Simulation summary

Q: What does r2SCAN on r2SCAN+rVV10 geometries give for the reaction Si-H + H2O → Si-OH + H2 of one molecule with one Si-H bond in Si₅₂N₅₆H₁₆ supercell representing Si-rich amorphous SiN:H with 13 at% H (at one 1.48 Å bond picked as typical, with the attacked Si bonded to 1 H, 2 N and 1 Si, and the leaving H to 1 Si) (remark: the same calculation in r2SCAN+rVV10 missed its lab check on reaction energies; the glass is a bond-switching model)?
A: The energy change on reaction (starting from the free gas and the empty glass, by-product lost to the gas phase, negative if energetically favoured) is -0.90 eV.

Task: estimate the r2SCAN-D4/SMD//B3LYP-D4 result for the aqueous cleavage of the Si-O bond of Si(CH3)3-OSi(OH)3 (a cluster model of a silylated oxide or low-k film) by water (helped by NH3) (extra explicit waters: 3, etchant: 1 M, mechanism: associative, path: alternative to the lowest found) (remark: this method missed its lab check).
Answer: Δ‡G at 25 °C (greatest increase from the reactants or any preceding local minimum) 93.5 kJ/mol

Task: estimate the transition-state theory on r2SCAN+rVV10 result for the reaction [C2H3O2]* + MoO2Cl2 → Cl* + [C2H3O2]MoO2Cl* at a full inhibitor layer of acetic acid (bound by AcOH → C2H3O2* + ½ H2; 7.6 per nm²), less one molecule per cell, on bare Ru(0001) slab (cell footprint 1.57 nm², gas pressure set to 10 Pa) (remark: not checked against measurements; from a constrained structure, not a true saddle; the adsorbed precursor is ionized, so this holds only at about one per cell; the top may be a constrained point on the way into the layer; with estimated vibrations).
Answer: Arrhenius activation energy of the reaction from the adsorbed state at 400 °C 0.14 eV, log10 of the pre-exponential factor for the reaction from the adsorbed state in s⁻¹ at 400 °C 12.2, log10[k(400 °C)/s⁻¹] for the adsorbed precursor state reacting 11.1 and log10 of the gross forward rate per site in s⁻¹ at 400 °C, not corrected for the reverse reaction 2.9

Q: What does harmonic transition-state theory on optB88-vdW//rev-vdW-DF2 give for the reaction Ni(Me-amd)* → Ni* + Me-amd* on Al/Ni-terminated NiAl(110) precovered with 4.3 CN per nm² (0.94 nm² cell, Me-amd: N,N'-dimethylacetamidinate) (remark: the same calculation in rev-vdW-DF2 missed its lab check on clean surfaces' barriers; the surface itself rearranges; the saddle has no imaginary mode on a rigid slab; the layer rearranges into a higher form than its reference, and a lower one may exist; the search may have missed a lower arrangement of the layer)?
A: The lg(k_fwd/s⁻¹) at 200 °C is 9.9, the lg(k_fwd/s⁻¹) at 300 °C is 10.3 and the lg(k_fwd/s⁻¹) at 400 °C is 10.5.

Q: What does HISS give for hydrogen interstitial near the heterointerface of an amorphous HfO₂ film on amorphous In₂O₃ (amorphous In₂O₃ layer, 6.8 Å away from interface 2, bonded to 1 oxygen when the charge is +1 and to 2 indium when it is -1) (remark: one site in one model; one charge is only metastable; its depth differs with its charge; the same calculation in HSE06 missed its lab check)?
A: The Fermi level above the amorphous In₂O₃ VBM at which charge states +1 and -1 have equal formation energy is 4.46 eV.

Q: What does r²SCAN give for WSi₂ (tungsten disilicide) (space group I4/mmm) (C11b-type, under equal biaxial tensile strains in (001), zero stress normal to the plane)?
A: The ΔV/V_0 at 12% biaxial strain is 22.0 %.

Q: What does r2SCAN on HSE06 geometries give for the point defect V_Hf in HfSiO₄ (hafnium silicate) (space group I4₁/amd) (charge +1, spin 1/2, about C1 symmetry, nucleus: Hf with 8 O at 2.09 to 2.28 Å, 4.56 Å from the atom with the most spin) (remark: the state is in doubt; the isotropic part lacks core polarization)?
A: The A_iso(¹⁷⁷Hf) is -1.25 MHz and the ¹⁷⁷Hf dipolar HFC A_dip (A∥ = A_iso + 2A_dip) is 0.07 MHz.

Q: What does r²SCAN give for Al on the Ni site at the (011) twin boundary in MnP-type NiSi (on a Ni site at a distance of 2.7 Å from the grain boundary plane, 1 solute atom per 0.66 nm² of boundary) (remark: not checked against measurements)?
A: The bulk-to-segregation-site energy difference for the solute, substitutional in bulk NiSi as reference (negative = exothermic segregation) is -0.08 eV.